DFT results

clean copper (111) surface, tricarbonyl(trimethylenemethane)ruthenium adsorbed on a full inhibitor layer of HCOOH (bound by HCOOH → CHO2* + ½ H2; 6.7 per nm²), 1.48 nm² cell by transition-state theory on r²SCAN+rVV10 (remark: not checked against measurements; with estimated vibrations) => log10 of the rate coefficient for molecular desorption in s⁻¹ at 150 °C 12.3
amorphous SiO2 with 4.1 OH per nm², Mo(CO)6 adsorbed on a full inhibitor layer of (dimethylamino)dimethyl(octyl)silane (bound by SiMe2(nOct)(NMe2) + H* → SiC10H23* + C2H7N; 2.8 per nm²), 1.45 nm² cell, gas at 10 Pa by transition-state theory on HSE06-D3(BJ)//r²SCAN+rVV10 (remark: not checked against measurements; one patch of a glass that a learned potential made; the slab has a lower form; with estimated vibrations) => log10 of the fractional coverage of physisorbed or chemisorbed intact molecules in equilibrium with the gas at 250 °C, not counting reactions -5.8
amorphous HfO2 with 6.7 OH/nm², reaction O-H* + GaMe3 → O-GaMe2* + CH4 (GaMe3 = trimethylgallium) at a full inhibitor layer of butanethiol (bound by BuSH + OH* → C4H9S* + H2O; 3.3 per nm²), 1.19 nm² cell by rev-vdW-DF2//r²SCAN+rVV10 (remark: not checked against measurements; one patch of a glass that a learned potential made) => ΔE‡ relative to the separated reactants 0.35 eV, reaction barrier from the adsorbed state 1.18 eV, ΔE_TS, inhibited minus uninhibited surface, each at its best site 0.78 eV, reaction energy from the separated reactants to the adsorbed products -0.86 eV, net reaction energy with reactants and products at infinite separation -0.66 eV
clean ruthenium (0001) surface, reaction [C4H9S]* + AlEt3 → Et* + [C4H9S]AlEt2 (AlEt3 = triethylaluminium) at a full inhibitor layer of butanethiol (bound by BuSH → C4H9S* + ½ H2; 5.7 per nm²), less one molecule per cell,, 1.57 nm² cell by rev-vdW-DF2//r²SCAN+rVV10 (remark: not checked against measurements) => reaction energy from the separated reactants to the adsorbed products 0.74 eV, net reaction energy with reactants and products at infinite separation 1.25 eV
Si(100)(2×1) saturated with one OH/H pair per dimer (all OH on one side of the row), reaction Si-H* + MoCl5 → Si-MoCl4* + HCl, 1.18 nm² cell, gas at 10 Pa by transition-state theory on optB88-vdW//r²SCAN+rVV10 (remark: r2SCAN+rVV10 missed its lab check on sticking probabilities; a lower path may exist; a lower, reacted state exists; includes a surface proton's move; with estimated vibrations) => log10 of the net rate per site in s⁻¹ at 150 °C, for this reaction in the absence of competing ones -3.2, log10 of the net rate per site in s⁻¹ at 250 °C, for this reaction in the absence of competing ones 0.2, log10 of the net rate per site in s⁻¹ at 350 °C, for this reaction in the absence of competing ones 1.1, log10 of the net rate per site in s⁻¹ at 450 °C, for this reaction in the absence of competing ones 0.9
a-Si3N4 with an areal density of 4.3 per nm² for NH2 and 4.3 per nm² for NH, reaction N-H* + Ru(EtCp)2 → N-Ru(EtCp)* + EtCpH (Ru(EtCp)2 = bis(ethylcyclopentadienyl)ruthenium) at a full inhibitor layer of 1,2-ethanedithiol (bound by ethanedithiol + NH2* → C2H5S2* + NH3; 3.4 per nm²), 1.16 nm² cell, gas at 10 Pa by transition-state theory on optB88-vdW//r²SCAN+rVV10 (remark: not checked against measurements; an unconfirmed saddle; crowded by its periodic images; its edge-sharing tetrahedra may be unusually reactive; one patch of a glass that a learned potential made; the reference layer relaxed to a lower form; the slab has a lower form; with estimated vibrations) => decadic logarithm of the rate coefficient in s⁻¹ for reaction out of the adsorbed state at 250 °C -16.3
clean TiN(100) surface, reaction Mo(CO)6 → Mo(CO)5* + CO* at a full inhibitor layer of aniline (bound by aniline → C6H6N* + ½ H2; 4.5 per nm²), 1.78 nm² cell by optB88-vdW//r²SCAN+rVV10 (remark: not checked against measurements; from a constrained structure, not a true saddle; the inhibitors move aside, over an unknown barrier) => ΔE‡ relative to the separated reactants 3.83 eV, reaction barrier from the adsorbed state 4.26 eV, ΔE_TS, inhibited minus uninhibited surface, each at its best site 4.65 eV
amorphous Si2N2O functionalized with NH2 at 1.7/nm², OH at 3.4/nm² and NH at 3.4/nm², reaction O-H* + Ru(PhEt)(Et-chd) → O-Ru(PhEt)(Et-chd·H)* (Ru(PhEt)(Et-chd) = (1-ethyl-1,4-cyclohexadiene)(ethylbenzene)ruthenium), 1.18 nm² cell by r²SCAN+rVV10 (remark: its edge-sharing tetrahedra may be unusually reactive; one patch of a glass that a learned potential made; the slab has a lower form) => bond distance of the new H-C bond in the final state 1.09 Å, bond distance of the new Ru-O bond in the final state 2.11 Å
clean tungsten (110) surface, reaction MoCl5 → MoCl5* (between the inhibitors) at a full inhibitor layer of CF3C2H4SH (bound by CF3C2H4SH → C3H4SF3* + ½ H2; 6.1 per nm²), less one molecule per cell,, 1.48 nm² cell, gas at 10 Pa by transition-state theory on rev-vdW-DF2//r²SCAN+rVV10 (remark: not checked against measurements; from a constrained structure, not a true saddle; the inhibitors move aside, over an unknown barrier; the reference layer relaxed to a lower form; the top may be a constrained point on the way into the layer; with estimated vibrations) => log10 of the net rate per site in s⁻¹ at 250 °C, for this reaction in the absence of competing ones -15.3, log10 of the net rate per site in s⁻¹ at 400 °C, for this reaction in the absence of competing ones -12.2, log10 of the net rate per site in s⁻¹ at 550 °C, for this reaction in the absence of competing ones -10.2
amorphous Al2O3 with 7.2 OH/nm², reaction O-H* + SiMe2Cl2 → O-SiMe2Cl* + HCl (SiMe2Cl2 = dichlorodimethylsilane), 1.11 nm² cell, gas at 10 Pa by transition-state theory on rev-vdW-DF2//r²SCAN+rVV10 (remark: this method missed its lab check on sticking probabilities; a lower path may exist; an adduct forms first, over the path's highest saddle; one patch of a glass that a learned potential made; the slab has a lower form) => log10 of the reaction probability at 250 °C -4.9
amorphous WO3 with 4.1 OH/nm² (model of the native oxide on W), reaction Mo(PhEt)2 → Mo(PhEt)* + PhEt (Mo(PhEt)2 = bis(ethylbenzene)molybdenum), 1.46 nm² cell by rev-vdW-DF2//r²SCAN+rVV10 (remark: r2SCAN+rVV10 missed its lab check on barriers; a lower path may exist; from a constrained structure, not a true saddle; its electronic state is in doubt; one patch of a glass that a learned potential made) => ΔE‡ relative to the separated reactants -0.46 eV
clean molybdenum (110) surface, reaction [C4H9O3P]H* + MoF6 → [C4H9O3P]MoF5* + HF at a full inhibitor layer of butylphosphonic acid (bound by BuPO3H2 → PC4H10O3* + ½ H2; 5.9 per nm²), less one molecule per cell,, 1.54 nm² cell, gas at 10 Pa by transition-state theory on optB88-vdW//r²SCAN+rVV10 (remark: not checked against measurements; each molecule is taken to wait as the bound ion; from a constrained structure, not a true saddle; the reference layer relaxed to a lower form; the top may be a constrained point on the way into the layer; with estimated vibrations) => log10 of the reaction probability at 400 °C -1.6